PBE+D2 gives TiMoS$_2$Te$_2$ (space group P3m1, #156) a density of states within about 0.4 eV of the Fermi level of 0.445 states/eV per atom.
MACE-MPA-0 (machine-learned potential) predicts that TaNbFe$_4$Al$_2$ (space group R$\bar{3}$m, #166) has a lowest optical phonon at the zone centre (negative if imaginary) of 135.7 cm⁻¹.
DFT-r2SCAN predicts that a neutral S-on-Pt antisite in PtS (space group P42/mmc) (under -0.75% of biaxial strain in the (001) plane, 32-atom cell, S-rich) (remark: doubtful: it includes the strain energy of another functional's geometry) has a formation energy of 0.85 eV.
DFT-PBEsol gives La$_4$AlGa$_3$O$_{12}$ (space group R$\bar{3}$, #148) (remark: doubtful) a hole mass (harmonic mean over directions) of 1.702 m_e.
PET-OMat-S (machine-learned potential) predicts that Ti$_3$NbN$_4$ (space group R$\bar{3}$m, #166) has a bulk modulus of 274 GPa.
AM05 gives the (10$\bar{1}$0) surface of ε-TaN (space group P$\bar{6}$2m, #189) (16.6 Å film) (remark: doubtful: it includes the strain energy of another functional's geometry) a surface energy of 3.05 J/m2.
DFT-PBEsol gives Co$_3$NiFe$_8$ (space group Pm$\bar{3}$m, #221) a density of states within about 0.4 eV of the Fermi level of 0.903 states/eV per atom, a spin polarisation near the Fermi level of -51.09 % and a largest spin moment on one atom of 2.674 μB.
PET-OMAD-S (machine-learned potential) gives the (110) surface of RbNaTiF6 (space group F-43m) (9.0 Å film) a surface energy of 0.29 J/m2.